Computed values

Within PET-OMAD-S (machine-learned potential), Hf2RePt in P4/mmm (remark: without LO-TO splitting) is found to have a highest zone-center phonon frequency of 196 cm-1.
Fe9CoPt2 in C2/m was studied in EAM (force field) (remark: without LO-TO splitting), where its highest zone-center phonon frequency equals 323 cm-1.
Within r2SCAN meta-GGA, TiGaBr6 in R-3 (remark: without LO-TO splitting) is found to have a highest zone-center phonon frequency of 227 cm-1.
C14H10B2Cl4O4 in P-1 was studied in rVV10 (remark: without LO-TO splitting), where its highest zone-center phonon frequency equals 3125 cm-1.
Within MACE-MPA-0 (machine-learned potential), Cu4TeSe5 in I4/m (remark: without LO-TO splitting) is found to have a highest zone-center phonon frequency of 160 cm-1.
Sr2PtIn3Ga4 in P-4m2 was studied in PET-OMat-S (machine-learned potential) (remark: without LO-TO splitting), where its highest zone-center phonon frequency equals 188 cm-1.
Within MACE-MPA-0 (machine-learned potential), CuRhAl12 in R-3 (remark: without LO-TO splitting) is found to have a highest zone-center phonon frequency of 321 cm-1.
PtMoS4 in C2/m was studied in rev-vdW-DF2 (remark: without LO-TO splitting), where its highest zone-center phonon frequency equals 354 cm-1.
NbIr3Al2 in P4/mmm was studied in DFT (PBEsol) (remark: without LO-TO splitting), where its highest zone-center phonon frequency equals 406 cm-1.
Ba3Fe2GeO9 in P-3m1 was studied in SevenNet-l3i5 (machine-learned potential) (remark: without LO-TO splitting), where its highest zone-center phonon frequency equals 533 cm-1.
Within r2SCAN+D3(BJ), C2H5Cl in P21/c (at 2 GPa) (remark: without LO-TO splitting) is found to have a highest zone-center phonon frequency of 3193 cm-1.
MgCdSeTe in P3m1 was studied in DFT (PBEsol) (remark: without LO-TO splitting), where its highest zone-center phonon frequency equals 286 cm-1.
YGaCO in P63mc was studied in DFT (PBEsol) (remark: without LO-TO splitting), where its highest zone-center phonon frequency equals 641 cm-1.
CrOs3 in Pmmn was studied in MACE-MPA-0 (machine-learned potential) (remark: without LO-TO splitting), where its highest zone-center phonon frequency equals 226 cm-1.
TlGeS3 in P-31m was studied in rev-vdW-DF2 (remark: without LO-TO splitting), where its highest zone-center phonon frequency equals 362 cm-1.
Within PET-OMat-S (machine-learned potential), Ru3PtAl4 in R-3m (remark: without LO-TO splitting) is found to have a highest zone-center phonon frequency of 328 cm-1.
Ag4TiTe4 in I-42m was studied in PET-OMat-S (machine-learned potential) (remark: without LO-TO splitting), where its highest zone-center phonon frequency equals 234 cm-1.
Within PBEsol+D3(BJ), BAl3P3As in P3m1 (remark: without LO-TO splitting) is found to have a highest zone-center phonon frequency of 695 cm-1.
Within HSE06 hybrid DFT, Cu6InSn in P-6m2 (remark: without LO-TO splitting) is found to have a highest zone-center phonon frequency of 205 cm-1.
NaBaHfNbO6 in F-43m was studied in DFT (PBEsol) (remark: without LO-TO splitting), where its highest zone-center phonon frequency equals 867 cm-1.
Within SevenNet-0 (machine-learned potential), MnCo4Pd in P2/m (remark: without LO-TO splitting) is found to have a highest zone-center phonon frequency of 317 cm-1.
Within r2SCAN meta-GGA, a sheet of Ge2SeTe (remark: doubtful: it relaxed to a cell whose proportions differ from the given one's by over 8%; without LO-TO splitting) is found to have a highest zone-center phonon frequency of 227 cm-1.
VNiSi in P-62m was studied in HSE06 hybrid DFT (remark: not the ground state; without LO-TO splitting), where its highest zone-center phonon frequency equals 418 cm-1.
Within DFT (PBEsol), CrC in Fm-3m (remark: without LO-TO splitting) is found to have a highest zone-center phonon frequency of 492 cm-1.